Calculated properties

r2SCAN+rVV10//rev-vdW-DF2 run on dissociation of adsorbed SiHN(CH3)2 into adsorbed SiN(CH3)2 and H on the Co/Si-terminated CoSi2(110) surface (remark: not checked against measurements) finished: Δ_rE for separately adsorbed species = -0.58 eV
ωB97M-V//ωB97X-D3(BJ) run on the gas-phase dissociation NbF4(OiPr)⁻ → NbF3(OiPr)⁻ + F (remark: not checked against measurements) finished: dissociation energy (T = 0 K) = 5.68 eV
r2SCAN on r2SCAN+rVV10 geometries run on 2H-MoTe2 (P63/mmc) with V on 2% of the Mo sites (2.6×10²⁰ cm⁻³), bulk layered crystal, periodic array of neutral dopants, at the undoped r2SCAN+rVV10 lattice, no spin-orbit coupling (remark: the same calculation in HSE06 missed its lab check) finished: m_opt,c of the pristine host under rigid-band hole doping to the same carrier concentration = 1.85 m_0, optical effective mass perpendicular to the c axis of the undoped host in the rigid-band approximation at the same hole concentration = 1.14 m_0
r2SCAN meta-GGA run on aluminum nitride (AlN) (P63mc), Be_i at the ⟨c⟩ screw threading dislocation core, Burgers vector [0001], line along [0001], lowest core structure found, one defect per 10.0 Å of line (remark: this method missed its lab check in Si; the core shifts or is rebuilt, so it depends on the defects' spacing) finished: dislocation binding energy with the Fermi level at the middle of the band gap, positive if attractive, defect charge +2 in the bulk and 0 at the dislocation core = 5.45 eV, binding energy to the dislocation in charge state +2 (positive = attractive) = 3.96 eV, binding energy to the dislocation in charge state +1 (positive = attractive) = 5.32 eV, binding energy to the dislocation in charge state 0 (positive = attractive) = 7.43 eV
binary-encounter-Bethe (BEB) theory on G0W0 levels//ωB97X-D3(BJ) run on gaseous SeH(SH), name: hydrido(sulfanyl)selenium (remark: not checked against measurements) finished: Maxwellian EII rate coefficient at kT_e = 2 eV = 4.1e-16 m³/s, Maxwellian EII rate coefficient at kT_e = 3 eV = 3e-15 m³/s, Maxwellian EII rate coefficient at kT_e = 5 eV = 1.7e-14 m³/s, Maxwellian EII rate coefficient at kT_e = 10 eV = 7.8e-14 m³/s
r2SCAN meta-GGA run on PtAl (P213), free-standing 4.88 nm thick (100) film, 40 atomic layers, both faces Al/Pt-terminated and cut 0.92 Å above the next Al/Pt layer (remark: this method missed its lab check on elements' work functions) finished: electron work function = 4.53 eV
RPBE//r2SCAN+rVV10 run on amorphous SiO2 with a surface concentration of 1.4 free –OH sites/nm², etch step (*O)SiF3 + HF(g) + H2O(g) → *OH + H2O(g) + SiF4(g) (HF breaking the last Si-O back bond, with H2O as the proton's relay; once the site has reacted with 2 HF), at the Si that starts bonded to F at 1.56, F at 1.57, F at 1.58 and O at 1.59 Å, whose 1.59 Å bond breaks, 1.45 nm² cell (remark: not checked against measurements; one patch of a glass that a learned potential made; one site of one small amorphous model; the surface is metastable, as it has a lower form) finished: co-adsorption energy of the two reactant molecules (negative if bound) = -0.94 eV
PBEsol (partly with r2SCAN force constants) + T-matrix and Boltzmann transport run on β-SiC, Pt in an interstitial position, charge +2, no free-carrier scattering, 1e20 defects/cm³ (remark: the same calculation in r2SCAN missed its lab check on dopants that give free carriers; the defect's scattering is probably a little low; from a small supercell, whose images affect the defect strongly) finished: average phonon-defect scattering rate at 2 THz due to force-constant changes only = 0.37 ns⁻¹, average phonon-defect scattering rate at 3 THz due to force-constant changes only = 2.3 ns⁻¹, average phonon-defect scattering rate at 4 THz due to force-constant changes only = 10 ns⁻¹, average phonon-defect scattering rate at 6 THz due to force-constant changes only = 120 ns⁻¹, average phonon-defect scattering rate at 8 THz due to force-constant changes only = 180 ns⁻¹, average phonon-defect scattering rate at 12 THz due to force-constant changes only = 130 ns⁻¹
HSE06 hybrid DFT run on Si(110) with an overlayer of SiO2, Si atom (bonded to 3 Si at 2.35 to 2.41 Å; 2.1 Å from the defect's centre; 8.7 Å into the Si from the interface) at a Si vacancy (charge -1; spin moment 1 μB; 8.6 Å into the Si from the interface) in a stack (remark: one small model of the interface) finished: Si IAO charge (ground state) = -0.18 e
r2SCAN meta-GGA run on an extra Ag atom in amorphous Al2O3, charge 0, mean over cells' lowest sites (remark: a learned potential made the glass) finished: net atomic charge of Ag from Bader analysis = 0.11 e, total spin moment of the cell = 1 μB
r2SCAN-D4//ωB97X-D3(BJ) run on gas-phase dissociative electron attachment e⁻ + Cu(acac)(C2Me2) → Cu(acac)⁻ + MeC≡CMe, C2Me2: 2-butyne, acac: acetylacetonato (remark: not checked against measurements) finished: E_th (thermochemical, 0 K) = 1.52 eV
r2SCAN with semicore states run on In-Ga-O in the amorphous phase (In:Ga at. ratio 1:1), O atom (bonded to 2 In and 1 Ga at 1.86 to 2.18 Å), defect-free, quenched sample 6 (remark: such values missed their lab check; a learned potential made the glass) finished: ¹⁷O C_Q = 5.60 MHz